## RbHg2InTe4 (space group I222)
r2SCAN+rVV10 results
hole mass (along b): 1.6 m_e
hole mass (along c): 1.7 m_e
hole mass (along a): 2.1 m_e

## La(SeO₃)₂ (space group P2₁/c)
DFT (r2SCAN) results
hole mass (at 13° from the normal to the ab plane): 4.1 m_e
hole mass (along b): 6.5 m_e
hole mass (at 13° from a): 12 m_e

## Cs2LaYSe4 (space group P-3m1)
r2SCAN+rVV10 results
hole mass (in the ab plane): 0.85 m_e
hole mass (along c): 10 m_e

## Bi2MgSnO6 (space group P21/c)
DFT (r2SCAN) results
hole mass (at 2° from the normal to the ab plane): 1.3 m_e
hole mass (along b): 1.9 m_e
hole mass (at 2° from a): 5.0 m_e

## lithium manganese fluoride (Li₃MnF₅) (space group P-1)
r2SCAN+U results
hole mass (at 2° from a): 37 m_e
hole mass (at 15° from the normal to the ac plane): 49 m_e

## Sr(HF₂)₂ (space group Fddd)
DFT (r2SCAN) results
hole mass (along b): 5.3 m_e
hole mass (along a): 13 m_e
hole mass (along c): 20 m_e

## BaPbGeO₄ (space group P2₁2₁2₁)
DFT (r2SCAN) results
hole mass (along b): 1.5 m_e
hole mass (along c): 3.2 m_e
hole mass (along a): 6.0 m_e

## Au(O₂)F₄ (space group P-1)
r2SCAN+rVV10 results
hole mass (at 7° from the normal to the ac plane): 1.2 m_e
hole mass (at 10° from [101]): 5.5 m_e
hole mass (at 24° from the normal to the bc plane): 9.1 m_e